{"compound": "RhTc2O8 (rhodium technetium oxide)", "space_group": "C2/m", "method": "HSE06", "theoretical least direct gap [eV]": 0.32}
{"compound": "NaUVO5", "space_group": "C2/c", "method": "HSE06", "theoretical least direct gap [eV]": 2.26}
{"compound": "K3SrNp2O9", "space_group": "P-3m1", "method": "HSE06", "theoretical least direct gap [eV]": 2.47}
{"compound": "NaMnAs (sodium manganese arsenide)", "space_group": "P4/nmm", "method": "HSE06", "theoretical least direct gap [eV]": 1.83}